Computed values

formula & system & functional & remark & result \\
\hline
isolated system of two neutral potassium atoms & pair energy minus the sum of the isolated-atom energies, lowest state found & scalar-relativistic Hartree-Fock & not checked against measurements & interaction energy (0.2 Å apart) 7134.5 eV; interaction energy (0.25 Å apart) 4594.1 eV; interaction energy (0.3 Å apart) 3098.0 eV; interaction energy (0.35 Å apart) 2129.1 eV; interaction energy (0.4 Å apart) 1518.0 eV; interaction energy (0.45 Å apart) 1120.7 eV \\
isolated neutral P–Rb atom pair & pair energy minus the sum of the isolated-atom energies, lowest state found & scalar-relativistic MP2 & not checked against measurements & interaction energy (1.8 Å apart) 5.164 eV; interaction energy (2 Å apart) 2.627 eV; interaction energy (2.2 Å apart) 1.426 eV; interaction energy (2.4 Å apart) 0.249 eV; interaction energy (2.6 Å apart) -0.397 eV \\